compound & symmetry & system & functional & remark & result \\
\hline
tetragonal Pt$_{2}$CoCr & I4/mmm & - & DFT (LDA) & not the ground state & mean density of states in a window of roughly ±0.2 eV centred on E$_{F}$ 1.438 states/eV per atom; average v$_{F}$ 2.270 10⁵ m/s; electron spin polarization in an energy window around E$_{F}$ -1.07 %; maximum local spin moment 1.401 μ_B \\
SrCuIn3 & I4mm & (100) surface, 9.0 Å film & optPBE-vdW & doubtful & mean density of states in a window of roughly ±0.2 eV centred on E$_{F}$ 0.546 states/eV per atom \\
tetragonal AuGeP$_{2}$(110) surface & I$\bar{4}$2d & d$_{slab}$ = 5.9 Å & TASK & - & mean density of states in a window of roughly ±0.2 eV centred on E$_{F}$ 0.566 states/eV per atom \\
tetragonal NbTi$_{2}$CN$_{2}$(100) surface & I4mm & d$_{slab}$ = 6.1 Å & DFT (r2SCAN) & - & mean density of states in a window of roughly ±0.2 eV centred on E$_{F}$ 0.520 states/eV per atom \\